Calculated properties

Bi4TeS5 [No. 12] by r²SCAN + spin-orbit coupling (remark: The undoped crystal's own electrons and holes change the coefficient by 10 μV/K or more up to 10¹⁸ per cm³ at 300 K, up to 10²⁰ at 600 K and up to 10²⁰ at 900 K, and the second set's often at heavier doping and lower temperature too. Those values, of which some even have their sign reversed, hang on the gap, and on giving electrons and holes the same relaxation time. r2SCAN usually makes a gap too narrow. HSE06 gives these bands a gap of 0.33 eV) -> S (undoped, τ ∝ 1/DOS, 300 K) -331 μV K⁻¹, S (undoped, τ ∝ 1/DOS, 600 K) -200 μV K⁻¹, S (undoped, τ ∝ 1/DOS, 900 K) -157 μV K⁻¹
ZrTi2Ni2Pd2As4 [No. 6] by r²SCAN + spin-orbit coupling (remark: The undoped crystal's own electrons and holes change the coefficient by 10 μV/K or more up to 10²⁰ per cm³ at 300 K, up to 10²¹ at 600 K and up to 10²¹ at 900 K, and the second set's often at heavier doping and lower temperature too. Those values, of which some even have their sign reversed, hang on the overlap, and on giving electrons and holes the same relaxation time. r2SCAN can close a real gap) -> S (undoped, τ ∝ 1/DOS, 300 K) 35 μV K⁻¹, S (undoped, τ ∝ 1/DOS, 600 K) 40 μV K⁻¹, S (undoped, τ ∝ 1/DOS, 900 K) 40 μV K⁻¹
CaIn2 [P63/mmc] by HSE06 + spin-orbit coupling -> S (undoped, τ ∝ 1/DOS, 300 K) 2 μV K⁻¹, S (undoped, τ ∝ 1/DOS, 600 K) 0 μV K⁻¹, S (undoped, τ ∝ 1/DOS, 900 K) -2 μV K⁻¹
Sr2Ca2P2O [I4/mmm] by r²SCAN + spin-orbit coupling -> S (undoped, τ ∝ 1/DOS, 900 K) -808 μV K⁻¹